We ran rev-vdW-DF2 on HfCp adsorbed on Hf/N-terminated HfN(100) (remark: the program warned about an electronic state) and found that its d$_{min}$(Hf–N), adsorbate Hf to surface N is 2.12 Å, its nearest-neighbor distance from adsorbate Hf to surface Hf is 3.14 Å, its length of the longest Hf-C bond within the adsorbed species is 2.54 Å and its C–C bond length in the adsorbate is 1.42 Å.